First-principles data

YHSe (space group P-6m2), carriers: holes by PBEsol, with HSE06's band energies => hole mobility from full matrix elements, along the best axis 480 cm²/(V s), hole mobility in the basal plane, where the crystal is tetragonal, trigonal or hexagonal 480 cm²/(V s), hole mobility along c, where the crystal is tetragonal, trigonal or hexagonal 140 cm²/(V s), weighted hole mobility, the mobility times the density-of-states mass to the power 3/2 60 cm²/(V s), momentum relaxation time of holes 51 fs, size of the Seebeck coefficient with 10¹⁸ holes per cm³, by that model 310 μV/K
NaLi2H3 (sodium lithium hydride) (space group Immm), carriers: holes by PBEsol, with HSE06's band energies => hole mobility from full matrix elements, along the best axis 140 cm²/(V s), weighted hole mobility, the mobility times the density-of-states mass to the power 3/2 110 cm²/(V s), momentum relaxation time of holes 23 fs, acoustic phonons' share of the holes' resistance, to the nearest 5% 20 %, holes' density-of-states mass on HSE06's bands 1.39 mₑ
magnesium hydride (space group Pa-3), carriers: holes by PBEsol, with HSE06's band energies => hole mobility from full matrix elements, along the best axis 56 cm²/(V s), weighted hole mobility, the mobility times the density-of-states mass to the power 3/2 32 cm²/(V s), momentum relaxation time of holes 22 fs, size of the Seebeck coefficient with 10¹⁸ holes per cm³, by that model 390 μV/K, acoustic phonons' share of the holes' resistance, to the nearest 5% 5 %, holes' density-of-states mass on HSE06's bands 0.68 mₑ
NaScS2 (sodium scandium sulfide) (space group P63/mmc), carriers: holes by PBEsol, with HSE06's band energies => hole mobility from full matrix elements, along the best axis 45 cm²/(V s), hole mobility in the basal plane, where the crystal is tetragonal, trigonal or hexagonal 45 cm²/(V s), hole mobility along c, where the crystal is tetragonal, trigonal or hexagonal 6 cm²/(V s), weighted hole mobility, the mobility times the density-of-states mass to the power 3/2 29 cm²/(V s), momentum relaxation time of holes 14 fs, size of the Seebeck coefficient with 10¹⁸ holes per cm³, by that model 440 μV/K
rubidium hydride (space group Pm-3m), carriers: holes by PBEsol, with HSE06's band energies => hole mobility from full matrix elements, along the best axis 140 cm²/(V s), weighted hole mobility, the mobility times the density-of-states mass to the power 3/2 53 cm²/(V s), momentum relaxation time of holes 43 fs, acoustic phonons' share of the holes' resistance 10 %, holes' density-of-states mass on HSE06's bands 0.53 mₑ
2H-tungsten sulfoselenide, carriers: holes by PBEsol, with HSE06's band energies => hole mobility from full matrix elements, along the best axis 540 cm²/(V s), hole mobility in the basal plane 540 cm²/(V s), hole mobility along c, where the crystal is tetragonal, trigonal or hexagonal 230 cm²/(V s), weighted hole mobility, the mobility times the density-of-states mass to the power 3/2 250 cm²/(V s), momentum relaxation time of holes 170 fs, size of the Seebeck coefficient with 10¹⁸ holes per cm³, by that model 410 μV/K
zinc telluride (space group F-43m), carriers: holes by PBEsol, with HSE06's band energies => hole mobility from full matrix elements, along the best axis 150 cm²/(V s), weighted hole mobility, the mobility times the density-of-states mass to the power 3/2 95 cm²/(V s), momentum relaxation time of holes 42 fs, size of the Seebeck coefficient with 10¹⁸ holes per cm³, by that model 420 μV/K, acoustic phonons' share of the holes' resistance, to the nearest 5% 10 %, holes' density-of-states mass on HSE06's bands 0.73 mₑ
Ra2AuBi (space group Fm-3m), carriers: holes by PBEsol, with HSE06's band energies => hole mobility from full matrix elements, along the best axis 140 cm²/(V s), weighted hole mobility 210 cm²/(V s), momentum relaxation time of holes 25 fs, size of the Seebeck coefficient with 10¹⁸ holes per cm³, by that model 490 μV/K, acoustic phonons' share of the holes' resistance, to the nearest 5% 10 %, holes' density-of-states mass on HSE06's bands 1.30 mₑ